* Y2O3 [R-3c]: derived from the RPA on formation and cohesion (on r2SCAN's orbitals) RPA-calculated energy of formation per atom of oxygen -6.44 eV
* Hf4Ca3SrO12 [Pm, monoclinic]: derived from the RPA on formation and cohesion (on r2SCAN's orbitals) RPA-calculated energy of formation per atom of oxygen -6.08 eV
* spinel CdIn2O4 [Fd-3m]: derived from the RPA on formation and cohesion (on r2SCAN's orbitals) RPA-calculated energy of formation per atom of oxygen -3.00 eV
* pyrochlore Y2Hf2O7 [Fd-3m]: derived from the RPA on formation and cohesion (on r2SCAN's orbitals) RPA-calculated energy of formation per atom of oxygen -6.04 eV
* Ru2BaO6 [P-31m, trigonal]: derived from the RPA on formation and cohesion (on r2SCAN's orbitals) RPA-calculated energy of formation per atom of oxygen -2.21 eV
* La3Ga3Al2SnO14 [P321]: derived from the RPA on formation and cohesion (on r2SCAN's orbitals) RPA-calculated energy of formation per atom of oxygen -4.83 eV
* Nb2LaNaO7 [I-4m2, tetragonal]: derived from the RPA on formation and cohesion (on r2SCAN's orbitals) RPA-calculated energy of formation per atom of oxygen -4.67 eV
* NbTaMgBa3O9 [P3m1, trigonal]: derived from the RPA on formation and cohesion (on r2SCAN's orbitals) RPA-calculated energy of formation per atom of oxygen -5.43 eV
* Sn2MgO5 [Cmcm, orthorhombic]: derived from the RPA on formation and cohesion (on r2SCAN's orbitals) RPA-calculated energy of formation per atom of oxygen -3.48 eV
* double perovskite lanthanum magnesium titanate: derived from the RPA on formation and cohesion (on r2SCAN's orbitals) RPA-calculated energy of formation per atom of oxygen -5.86 eV
* wollastonite-1A (calcium metasilicate): derived from the RPA on formation and cohesion (on r2SCAN's orbitals) RPA-calculated energy of formation per atom of oxygen -5.53 eV
* monoclinic hafnium molybdate [C2/c, monoclinic]: derived from the RPA on formation and cohesion (on r2SCAN's orbitals) RPA-calculated energy of formation per atom of oxygen -3.30 eV
* scheelite-type sodium perrhenate: derived from the RPA on formation and cohesion (on r2SCAN's orbitals) RPA-calculated energy of formation per atom of oxygen -2.82 eV
* rock salt calcium oxide [Fm-3m, cubic]: derived from the RPA on formation and cohesion (on r2SCAN's orbitals) RPA-calculated energy of formation per atom of oxygen -6.47 eV
* double perovskite TaScCa2O6: derived from the RPA on formation and cohesion (on r2SCAN's orbitals) RPA-calculated energy of formation per atom of oxygen -5.81 eV
* corundum-type Ta2Mg4O9: derived from the RPA on formation and cohesion (on r2SCAN's orbitals) RPA-calculated energy of formation per atom of oxygen -5.18 eV